First-principles data

Hf2SeTe5Zr (space group #8); r²SCAN+D3(BJ)-ATM; formation energy from the elements -1.10 eV atom⁻¹
Zn3GaO4 (space group I-42m); SevenNet-0 (machine-learned potential); formation energy from the elements -1.39 eV atom⁻¹
Ag2KO4V (space group #121); SevenNet-l3i5 (machine-learned potential); cell volume per atom 16.0 Å³ per atom
CoMoW2 (space group #40); LDA (remark: doubtful); formation energy from the elements 0.08 eV atom⁻¹
Ni3Sn4 (space group #12); LDA; lowest zone-centre optic mode frequency (negative when imaginary) 99.15 cm⁻¹
ordered WNbGe0.5Si3.5 (space group #99); PBEsol; mean density of states in a window of roughly ±0.4 eV centred on EF 0.251 states/eV per atom; Hill shear modulus 164.3 GPa; Young's modulus (Voigt–Reuss–Hill average) 387.6 GPa; C11 331.0 GPa; C12 146.2 GPa; C13 102.1 GPa
L12 PdCu3 (space group Pm-3m); PET-OMAD-S (machine-learned potential); lowest zone-centre optic mode frequency (negative when imaginary) 147.2 cm⁻¹
ordered In0.75Ga0.25N (space group #160); PBEsol (remark: without LO-TO splitting); highest-frequency Γ mode without LO–TO splitting 652 cm⁻¹
Ag3Co4Si4 (space group I-43m); HSE06; mean density of states in a window of roughly ±0.4 eV centred on EF 0.242 states/eV per atom
LiMgPdSn-type AlCoFeTi; vdW-DF2; cell volume per atom 12.8 Å³ per atom
CdMgSSe4TeZn4 (space group #1); SCAN; directionally averaged hole effective mass (harmonic mean) 0.350 m_0
AgAuSr (space group #187); optB88-vdW; Debye temperature from elastic constants 163.4 K
Pt2Ta (space group #63), strained +1.5% in shear between [001] and [100]; LDA; mean density of states in a window of roughly ±0.2 eV centred on EF 0.414 states/eV per atom
Al4GeIr5 (space group #123), uniaxially strained by +2% along [110]; PBEsol; length of lattice vector a 2.965 Å; density ρ 13.85 g/cm^3; average nearest-neighbor distance ⟨dNN⟩ 2.583 Å; shortest bond length from Al to its first coordination sphere 2.565 Å; maximum first-shell bond length around aluminum 3.215 Å
BaNi2Si2Y (space group #99); r2SCAN (remark: doubtful: it relaxed to a cell whose proportions differ from the given one's by over 8%; without LO-TO splitting); highest-frequency Γ mode without LO–TO splitting 346 cm⁻¹
Cu4Ni (space group #87); r2SCAN; length of lattice vector a 5.604 Å; c 3.561 Å; density ρ 9.292 g/cm^3; average nearest-neighbor distance ⟨dNN⟩ 2.500 Å; average bond length from Cu to its 12 closest atoms 2.511 Å